| Compound | Case | Method | Remark | Result |
|---|---|---|---|---|
| GaN(0001) with 75% NH2 and 25% NH3 on the top-layer Ga sites | surface N atom (bonded to 3 H and Ga; donating 2 H bonds to N, donating an H bond to O; 0.1 Å below the adsorbate-free surface's top heavy atom) beside reacted acetic acid (split into C2H3O2 (with no bond to the surface) and H (on N)), surface coverage 0.95 nm⁻² | r2SCAN on r2SCAN+rVV10 geometries | the slab has an unscreened polarization field; other products may be lower | Bader charge of N (ground state) -1.40 e; Bader charge of N (with the core hole, counting its charge) -1.35 e |
| gas-phase silylation Pt(CH3)2(cod) + SiH2Cl2 → Pt(SiHCl2)(CH3)(cod) + CH4 | cod: 1,5-cyclooctadiene | transition-state theory with Eckart tunneling on ωB97M-V//ωB97X-D3(BJ) | not checked against measurements | log10 of the rate constant in cm³ molecule⁻¹ s⁻¹ (100 °C, high-pressure limit) -22.7; log10 of the rate constant in cm³ molecule⁻¹ s⁻¹ (200 °C, high-pressure limit) -21.3; log10 of the rate constant in cm³ molecule⁻¹ s⁻¹ (300 °C, high-pressure limit) -20.3; log10 of the rate constant in cm³ molecule⁻¹ s⁻¹ (400 °C, high-pressure limit) -19.7 |
| adsorbed H2O on Ru(10-15) (cyclopentadienyl precoverage 1.8 nm⁻²) | slab cell with a surface area of 1.69 nm² | rev-vdW-DF2 | - | shortest bond from adsorbate O to surface Ru 2.30 Å; O-H bond length within the adsorbate 0.99 Å |
| baddeleyite (ZrO2) | strontium incorporated on the zirconium sublattice neighboring chlorine incorporated on the oxygen sublattice, charge +3, on the O site with 3 Zr at 2.05 to 2.16 Å, atom: O with 1 Cl at 1.71 Å, 2 Zr at 2.17 to 2.39 Å and 1 Sr at 2.36 Å, 1.7 Å from the defect | PBEsol ΔSCF on r2SCAN geometries | such values missed their lab check; less sure, as charge may have moved towards the hole | core-level O 1s binding-energy shift (relative to the same site in the perfect crystal) 2.22 eV; core-level O 1s binding-energy shift (relative to the mean over O's sites in the perfect crystal) 2.00 eV |